{"compound": "Y6GeBi2Te3", "space_group": "C2/m", "method": "r2SCAN+rVV10", "number of 4d electrons per yttrium atom in filled states": 2.0, "number of 4s electrons per germanium atom in filled states": 1.4, "mean energy of the filled germanium 4s states measured from the Fermi level [eV]": -8.49, "number of 4p electrons per germanium atom in filled states": 3.3, "mean energy of the filled germanium 4p states measured from the Fermi level [eV]": -2.07, "number of 6s electrons per bismuth atom in filled states": 1.6}
{"compound": "Sc4Y3S8", "space_group": "C2/m", "method": "DFT-r2SCAN", "number of 4d electrons per yttrium atom in filled states": 2.1, "number of 3d electrons per scandium atom in filled states": 1.8, "number of 3p electrons per sulfur atom in filled states": 4.7, "mean energy of the filled sulfur 3p states measured from the Fermi level [eV]": -5.08}
{"compound": "BiLuO4", "space_group": "P2/c", "method": "DFT-r2SCAN", "number of 5d electrons per lutetium atom in filled states": 1.1, "occupied Lu 5d band center relative to the valence band maximum [eV]": -2.64, "number of 4f electrons per lutetium atom in filled states": 14, "occupied Lu 4f band center relative to the valence band maximum [eV]": -1.62, "number of 6s electrons per bismuth atom in filled states": 1.0, "occupied Bi 6s band center relative to the valence band maximum [eV]": -8.59}
{"compound": "Y8GeAs3Se4", "space_group": "R-3m", "method": "DFT-r2SCAN", "number of 4d electrons per yttrium atom in filled states": 2.0, "number of 4s electrons per germanium atom in filled states": 1.3, "mean energy of the filled germanium 4s states measured from the Fermi level [eV]": -8.61, "number of 4p electrons per germanium atom in filled states": 3.3, "mean energy of the filled germanium 4p states measured from the Fermi level [eV]": -2.07, "number of 4s electrons per arsenic atom in filled states": 1.5}
{"compound": "Zn4AgPd3La2", "space_group": "P-4m2", "method": "DFT-r2SCAN", "number of 5d electrons per lanthanum atom in filled states": 2.3, "mean energy of the filled lanthanum 5d states measured from the Fermi level [eV]": -2.33, "number of 4f electrons per lanthanum atom in filled states": 0.2, "mean energy of the filled lanthanum 4f states measured from the Fermi level [eV]": -1.86, "number of 4d electrons per palladium atom in filled states": 9.5, "mean energy of the filled palladium 4d states measured from the Fermi level [eV]": -3.21}
{"compound": "Sr3Fe2TiO9", "space_group": "P4/mmm", "method": "r2SCAN+U", "number of 3d electrons per iron atom in filled states": 5.6, "mean energy of the filled iron 3d states measured from the Fermi level [eV]": -6.03, "number of 3d electrons per titanium atom in filled states": 1.9, "mean energy of the filled titanium 3d states measured from the Fermi level [eV]": -3.56, "number of 2p electrons per oxygen atom in filled states": 5.1, "mean energy of the filled oxygen 2p states measured from the Fermi level [eV]": -2.52}
{"compound": "BiMg3Sb", "space_group": "P-1", "method": "r2SCAN+rVV10", "number of 6s electrons per bismuth atom in filled states": 1.8, "occupied Bi 6s band center relative to the valence band maximum [eV]": -10.71, "number of 6p electrons per bismuth atom in filled states": 4.9, "occupied Bi 6p band center relative to the valence band maximum [eV]": -2.07, "number of 5s electrons per antimony atom in filled states": 1.8, "occupied Sb 5s band center relative to the valence band maximum [eV]": -9.25}
{"compound": "Mg(SCN)2·4H2O", "space_group": "P21/c", "method": "r2SCAN+rVV10", "number of 2p electrons per oxygen atom in filled states": 5.1, "occupied O 2p band center relative to the valence band maximum [eV]": -5.09, "number of 3p electrons per sulfur atom in filled states": 4.3, "occupied S 3p band center relative to the valence band maximum [eV]": -1.93}
{"compound": "Gd4CoI5", "space_group": "P-1", "method": "r2SCAN+rVV10", "number of 5p electrons per iodine atom in filled states": 5.3, "mean energy of the filled iodine 5p states measured from the Fermi level [eV]": -4.49}
{"compound": "InAgSc", "space_group": "P63/mmc", "method": "DFT-r2SCAN", "number of 3d electrons per scandium atom in filled states": 1.8, "mean energy of the filled scandium 3d states measured from the Fermi level [eV]": -1.57, "number of 4d electrons per silver atom in filled states": 9.7, "mean energy of the filled silver 4d states measured from the Fermi level [eV]": -5.31, "number of 5s electrons per indium atom in filled states": 1.3, "mean energy of the filled indium 5s states measured from the Fermi level [eV]": -5.99}
{"compound": "IrRhGe2", "space_group": "P21/m", "method": "DFT-r2SCAN", "number of 4d electrons per rhodium atom in filled states": 8.4, "mean energy of the filled rhodium 4d states measured from the Fermi level [eV]": -2.66, "number of 5d electrons per iridium atom in filled states": 8.1, "mean energy of the filled iridium 5d states measured from the Fermi level [eV]": -2.96, "number of 4s electrons per germanium atom in filled states": 1.4, "mean energy of the filled germanium 4s states measured from the Fermi level [eV]": -9.16}
{"compound": "Ga3CoLa3Ge2", "space_group": "P-62m", "method": "DFT-r2SCAN", "number of 5d electrons per lanthanum atom in filled states": 2.2, "mean energy of the filled lanthanum 5d states measured from the Fermi level [eV]": -2.40, "number of 4f electrons per lanthanum atom in filled states": 0.2, "mean energy of the filled lanthanum 4f states measured from the Fermi level [eV]": -1.57, "number of 3d electrons per cobalt atom in filled states": 7.8, "mean energy of the filled cobalt 3d states measured from the Fermi level [eV]": -1.54}
{"compound": "C8H5BF3IO4", "space_group": "P-1", "method": "r2SCAN+rVV10", "number of 2p electrons per carbon atom in filled states": 2.5, "occupied C 2p band center relative to the valence band maximum [eV]": -4.58, "number of 1s electrons per hydrogen atom in filled states": 0.6, "occupied H 1s band center relative to the valence band maximum [eV]": -5.54, "number of 2p electrons per boron atom in filled states": 1.3, "occupied B 2p band center relative to the valence band maximum [eV]": -4.69}
{"compound": "Al2GaPd2Ba", "space_group": "Cmcm", "method": "DFT-r2SCAN", "number of 4p electrons per gallium atom in filled states": 2.4, "mean energy of the filled gallium 4p states measured from the Fermi level [eV]": -2.96, "number of 3p electrons per aluminum atom in filled states": 2.3, "mean energy of the filled aluminum 3p states measured from the Fermi level [eV]": -2.95}
{"compound": "Nb3AsP6O24", "space_group": "R3", "method": "DFT-r2SCAN", "number of 3p electrons per phosphorus atom in filled states": 1.0, "occupied P 3p band center relative to the valence band maximum [eV]": -6.22, "number of 2p electrons per oxygen atom in filled states": 5.0, "occupied O 2p band center relative to the valence band maximum [eV]": -4.01}
{"compound": "SnPt5Sc6", "space_group": "P2/m", "method": "DFT-r2SCAN", "number of 5p electrons per tin atom in filled states": 3.3, "mean energy of the filled tin 5p states measured from the Fermi level [eV]": -3.28}
{"compound": "In3Zr4Hf2N3", "space_group": "C2/c", "method": "DFT-r2SCAN", "number of 5p electrons per indium atom in filled states": 2.2, "mean energy of the filled indium 5p states measured from the Fermi level [eV]": -2.90, "number of 2p electrons per nitrogen atom in filled states": 4.0, "mean energy of the filled nitrogen 2p states measured from the Fermi level [eV]": -5.59}
{"compound": "BaP2S6", "space_group": "C2/c", "method": "r2SCAN+rVV10", "number of 5p electrons per barium atom in filled states": 6.0, "occupied Ba 5p band center relative to the valence band maximum [eV]": -12.45, "number of 3p electrons per phosphorus atom in filled states": 2.8, "number of 3p electrons per sulfur atom in filled states": 4.6, "occupied S 3p band center relative to the valence band maximum [eV]": -2.43}
{"compound": "RuNi2U", "space_group": "P4/mmm", "method": "DFT-r2SCAN", "number of 6d electrons per uranium atom in filled states": 3.4, "mean energy of the filled uranium 6d states measured from the Fermi level [eV]": -3.82, "number of 5f electrons per uranium atom in filled states": 2.9, "mean energy of the filled uranium 5f states measured from the Fermi level [eV]": -2.12, "number of 3d electrons per nickel atom in filled states": 8.8, "mean energy of the filled nickel 3d states measured from the Fermi level [eV]": -2.40}
{"compound": "Hf2ZrSn", "space_group": "P4/mmm", "method": "DFT-r2SCAN", "number of 5d electrons per hafnium atom in filled states": 3.0, "mean energy of the filled hafnium 5d states measured from the Fermi level [eV]": -1.76, "number of 4d electrons per zirconium atom in filled states": 3.2, "mean energy of the filled zirconium 4d states measured from the Fermi level [eV]": -1.69, "number of 5s electrons per tin atom in filled states": 1.2, "mean energy of the filled tin 5s states measured from the Fermi level [eV]": -8.45}
{"compound": "Rh3CaC", "space_group": "Pm-3m", "method": "DFT-r2SCAN", "number of 4d electrons per rhodium atom in filled states": 8.2, "mean energy of the filled rhodium 4d states measured from the Fermi level [eV]": -2.44, "number of 2p electrons per carbon atom in filled states": 3.2, "mean energy of the filled carbon 2p states measured from the Fermi level [eV]": -5.46}
{"compound": "Al3IrSr2", "space_group": "P63/mmc", "method": "DFT-r2SCAN", "number of 5d electrons per iridium atom in filled states": 8.3, "mean energy of the filled iridium 5d states measured from the Fermi level [eV]": -2.42, "number of 3p electrons per aluminum atom in filled states": 2.5, "mean energy of the filled aluminum 3p states measured from the Fermi level [eV]": -2.45}
{"compound": "GaIn3La4", "space_group": "P4/mmm", "method": "DFT-r2SCAN", "number of 5p electrons per indium atom in filled states": 1.9, "mean energy of the filled indium 5p states measured from the Fermi level [eV]": -1.45, "number of 4s electrons per gallium atom in filled states": 1.3, "mean energy of the filled gallium 4s states measured from the Fermi level [eV]": -5.95, "number of 4p electrons per gallium atom in filled states": 1.9, "mean energy of the filled gallium 4p states measured from the Fermi level [eV]": -1.50}
{"compound": "TiCs2I2Br4", "space_group": "I4/mmm", "method": "r2SCAN+rVV10", "number of 4p electrons per bromine atom in filled states": 5.5, "occupied Br 4p band center relative to the valence band maximum [eV]": -2.06}
{"compound": "MnAg2GeS4", "space_group": "I-42m", "method": "DFT-r2SCAN", "number of 4d electrons per silver atom in filled states": 9.8, "occupied Ag 4d band center relative to the valence band maximum [eV]": -3.14, "number of 3d electrons per manganese atom in filled states": 5.3, "occupied Mn 3d band center relative to the valence band maximum [eV]": -2.80, "number of 4s electrons per germanium atom in filled states": 1.2, "occupied Ge 4s band center relative to the valence band maximum [eV]": -10.57}
{"compound": "Ga16Rh7Hf6", "space_group": "Fm-3m", "method": "DFT-r2SCAN", "number of 4p electrons per gallium atom in filled states": 2.2, "mean energy of the filled gallium 4p states measured from the Fermi level [eV]": -3.78}
{"compound": "Al5NiLa", "space_group": "P4/mmm", "method": "DFT-r2SCAN", "number of 3p electrons per aluminum atom in filled states": 2.0, "mean energy of the filled aluminum 3p states measured from the Fermi level [eV]": -3.37}
{"compound": "Cu2Pt5Ge", "space_group": "Pbam", "method": "DFT-r2SCAN", "number of 5d electrons per platinum atom in filled states": 9.1, "mean energy of the filled platinum 5d states measured from the Fermi level [eV]": -3.33, "number of 3d electrons per copper atom in filled states": 9.7, "mean energy of the filled copper 3d states measured from the Fermi level [eV]": -2.30, "number of 4s electrons per germanium atom in filled states": 1.4, "mean energy of the filled germanium 4s states measured from the Fermi level [eV]": -10.01}
{"compound": "SnAlHf4", "space_group": "I422", "method": "DFT-r2SCAN", "number of 5p electrons per tin atom in filled states": 3.0, "mean energy of the filled tin 5p states measured from the Fermi level [eV]": -3.14}
{"compound": "C20H18O8", "space_group": "P-1", "method": "r2SCAN+rVV10", "number of 2p electrons per carbon atom in filled states": 2.6, "occupied C 2p band center relative to the valence band maximum [eV]": -5.43, "number of 1s electrons per hydrogen atom in filled states": 0.6, "occupied H 1s band center relative to the valence band maximum [eV]": -6.08, "number of 2p electrons per oxygen atom in filled states": 4.4, "occupied O 2p band center relative to the valence band maximum [eV]": -4.47}
{"compound": "Ga2Y7Te2", "space_group": "Imm2", "method": "DFT-r2SCAN", "number of 5s electrons per tellurium atom in filled states": 1.6, "mean energy of the filled tellurium 5s states measured from the Fermi level [eV]": -12.57, "number of 5p electrons per tellurium atom in filled states": 4.5, "mean energy of the filled tellurium 5p states measured from the Fermi level [eV]": -4.33}
{"compound": "GdRb2F6", "space_group": "P-62m", "method": "DFT-r2SCAN", "number of 2p electrons per fluorine atom in filled states": 5.6, "mean energy of the filled fluorine 2p states measured from the Fermi level [eV]": -1.26}